Calculated properties

| crystal | symmetry | system | method | unit-cell edge length a [Å] | cell parameter along the c axis [Å] | ⟨dNN⟩ (dopant site, 10-fold coordination) [Å] | ΔV/V (per-atom volumes) [%] |
|---|---|---|---|---|---|---|---|
| AgCuIn4 | I422 | Ni substituting for Ag, 1 in 4 | PBE | 6.810 | 5.514 | 2.783 | -2.649 |